Computed values

[PBEsol on HSE06 geometries] 2H-AlN, titanium replacing aluminum adjacent to zirconium replacing aluminum, charge 0, spin 1, about Cs symmetry, nucleus: Al with 4 N at 1.88 to 1.92 Å, 3.0 Å from the atom with the most spin (remark: the ground state is unsure; the isotropic part lacks core polarization): isotropic ²⁷Al hyperfine coupling a = 8.74 MHz, axial ²⁷Al hyperfine coupling b (A∥ = a + 2b) = 0.40 MHz
[DD-PBE0 on HSE06 geometries] corundum (Al2O3), carbon replacing oxygen adjacent to carbon replacing oxygen, charge +1, spin 1/2, about C1 symmetry, nucleus: Al with 5 O at 1.83 to 2.06 Å and 1 C at 2.09 Å, 2.09 Å from the atom with the most spin (remark: the isotropic part lacks core polarization): isotropic ²⁷Al hyperfine coupling a = 134 MHz, axial ²⁷Al hyperfine coupling b (A∥ = a + 2b) = 11.0 MHz